Computed values

- orthorhombic TiGe3O8 (space group Pmmm), antimony-on-germanium substitution (site 2 of 3), substitution level 1/9: SevenNet-0 (machine-learned potential) ΔE_sub 1.22 eV
- orthorhombic ZrCuGe (space group Pnma), (001) face, film thickness 14.6 Å: LDA (remark: doubtful: it includes the strain energy of another functional's geometry) surface energy σ 2.43 J/m²
- tetragonal Y4SiAs2Se (space group I-4m2), sulfur-on-arsenic substitution (site 2 of 2), substitution level 1/8: r2SCAN ΔE_sub -1.28 eV
- monoclinic Fe5Sn (space group P2/m): SOGGA calculated energy gap 0.00 eV
- Ru3PtAl4 (space group R-3m): PET-MAD-S 1.6 (machine-learned potential) bulk modulus B0 202 GPa
- BaMgPdAl (space group R3m): MACE-MPA-0 (machine-learned potential) volume 28.1 Å^3/atom
- cubic YIrZn4 (space group F-43m), neutral antisite iridium on the zinc sublattice, supercell size: 24 atoms, reference: pure elements: PBEsol ΔEf 1.04 eV
- trigonal Mn2ZnO6 (space group P-31m): PET-OMat-S (machine-learned potential) elastic stiffness constant C44 54.52 GPa, polycrystalline Poisson's ratio ν (Hill average) 0.299, polycrystalline P-wave velocity 6.647 km/s, polycrystalline transverse sound velocity 3.556 km/s, Debye temperature from elastic constants 544.3 K